- In5P2AsSb2 (space group R3m), (11-20) surface, 8.7 Å film: r²SCAN valence band maximum below the vacuum level 5.1 eV
- AlB2N3(010) (space group Cc, #9), slab thickness = 4.0 Å: r²SCAN valence band maximum below the vacuum level 6.0 eV
- zinc germanium dinitride(11-20) (space group R3m, #160), slab thickness = 9.7 Å: GGA-PBE valence band maximum below the vacuum level 5.3 eV
- BaScO2I (space group Cmcm), (100) surface, 12.1 Å film: GGA-PBEsol valence band maximum below the vacuum level 6.1 eV
- beta-indium(II) selenide, two-dimensional crystal, 1-layer-thick film: HSE valence band maximum below the vacuum level 6.5 eV
- Al2LiNaO4(010) (space group C2/m, #12), slab thickness = 4.3 Å: GGA-PBE valence band maximum below the vacuum level 4.9 eV
- zircon-type YAsO4 (space group I41/amd), (110) surface, 10.0 Å film: HSE06@PBE valence band maximum below the vacuum level 8.9 eV
- cinnabar-type mercury(II) selenide(10-10) (space group P3121, #152), slab thickness = 6.1 Å: GGA-PBEsol valence band maximum below the vacuum level 5.3 eV [observed: HgSe (F-43m): ionisation energy 5.8 eV (photoelectric threshold)]